Formula	Symmetry	System	Method	Result	experimental value
Zr₂Fe	I4/mcm, #140	double counting: fixed, bands: r2scan, kelvin: 600	r2SCAN+DMFT at 600 K with a fixed double counting	resistivity change with the assumed scattering rate scaled by 0.1 57 %	-
cubic perovskite SrTcO₃	-	-	r2SCAN meta-GGA	magnetization M 0.00 μB per atom	-
tellurium dioxide	Pa3̄, #205	-	r2SCAN meta-GGA	density 6.76 g cm⁻³; E_coh per atom 3.39 eV atom⁻¹	TeO2 (P41212): cohesive energy 3.57 eV per atom (heats of formation); TeO2 (paratellurite, P41212): density 5.9 g/cm³ (single crystal, 293 K)
Ta4GeSi7	P3212	-	r2SCAN, harmonic	r2SCAN wavenumber of the lowest Γ-point optical phonon (negative when imaginary) 107 cm-1; r2SCAN maximum zone-center phonon frequency without the nonanalytic correction 412 cm-1; lowest wavenumber of the cell-doubling phonons calculated with r2SCAN (negative if imaginary) 72 cm-1; softest unstable phonon frequency calculated with the r2SCAN functional (negative, or 0 if there is none) 0 cm-1; highest phonon frequency calculated with r2SCAN 412 cm-1; r²SCAN mean phonon frequency 247 cm-1	-
RuIr3O8	Immm	-	r2SCAN meta-GGA	⟨ε2^inter⟩ (λ = 800–2500 nm) 15.5; mean absorption cross section per unit volume of a small sphere in water at wavelengths from 700 to 1350 nm 14.3 μm² per μm³; mean absorption cross section per unit volume of a small sphere in water at wavelengths from 400 to 700 nm 17.3 μm² per μm³	-
HoYRu₂B₄	Amm2, #38	-	isotropic Eliashberg theory in r2SCAN	isotropic Eliashberg Tc (r2SCAN) 11.4 K	-
B-type dysprosium disilicate	-	-	r2SCAN meta-GGA	harmonic vibrational heat capacity per unit volume at 298 K calculated with r2SCAN 2.38 MJ/(m³·K)	-
thionyl fluoride(102̄) slab	P2₁, #4	-	r2SCAN+rVV10	surface energy per unit area 0.12 J m-2	-